When an O atom (of a hydroxyl; neighbours Ga at 2.00 Å (which has 5 O), In at 2.28 Å (5 O); H at 0.982 Å; 0.98 Å from the defect) at interstitial H (charge +1; as a hydroxyl; nearest metals Ga at 2.4 Å, In at 2.6 Å, Ga at 2.8 Å, Ga at 2.9 Å and Zn at 3.0 Å) in amorphous InGaZnO4 is calculated with LAK with a full core hole on r2SCAN geometries (remark: such values missed their lab check; a learned potential made the glass; includes a lasting rearrangement of the glass), the shift of the onset of the O K-edge absorption (relative to the same atom without the defect) is 1.74 eV and the shift of the centroid of the O K-edge absorption (relative to the same atom without the defect) is 0.63 eV.